## B2 AlRh (Pm3̄m, #221), +1% (111) biaxial strain
PET-OMat-S (machine-learned potential) results
remark: without LO-TO splitting
highest optical phonon frequency at Γ: 281 1/cm

## orthorhombic H₅NCl₂ (Imm2, #44), at 2 GPa
rVV10 results
remark: without LO-TO splitting
highest optical phonon frequency at Γ: 3166 1/cm